DFT results

elemental ruthenium (Ru) (P63/mmc, hexagonal), cleavage fracture on a (0001) plane decorated with Al_Ru substitutional defects, 5.26 Al per nm² or 1 per 3 primitive cells of the plane, neutral cell, cut between atomic planes 2.13 Å apart by PBEsol on rescaled r²SCAN geometries (remark: not checked against measurements) => change in unrelaxed cleavage energy per Al atom with respect to the pristine crystal -1.17 eV, maximum traction under rigid separation (estimated at the r2SCAN peak-traction opening) 37.2 GPa, relative change in peak traction compared with the pure crystal, estimated at the r2SCAN peak opening -11.7 %
elemental iron (Fe) (Im-3m, cubic), cleavage fracture on a (100) plane decorated with Al_Fe substitutional defects, 3.22 Al per nm² or 1 per 4 primitive cells of the plane, neutral cell, cut between atomic planes 1.39 Å apart by RPBE on rescaled PBEsol geometries (remark: not checked against measurements) => change in unrelaxed cleavage energy per Al atom with respect to the pristine crystal -0.57 eV, critical cleavage stress σ_c for rigid separation, estimated at the PBEsol peak-stress opening 27.5 GPa, peak traction change Δσ_max/σ_max,0 relative to the pure crystal (estimated at the PBEsol peak opening) -9.1 %